Calculated properties

r2SCAN gives monoclinic SnSi₃Ge₂N₈ (No. 6) a ρ_calc of 4.578 g/cm^3, a nearest-neighbor distance averaged over all atoms of 1.772 Å, a cell parameter a of 7.860 Å, a lattice constant b of 3.042 Å, a c of 8.005 Å and an angle between the a and c axes of the conventional cell of 119.3 deg.

GW (G0W0@PBE) gives ferroelectric orthorhombic HfO₂ a calculated widest gap in the density of states around E_F of 5.881 eV and a calculated E_gap (HOMO-LUMO) of 5.881 eV. In the lab, HfO2 (phase not stated) shows a band gap of 5.55 eV.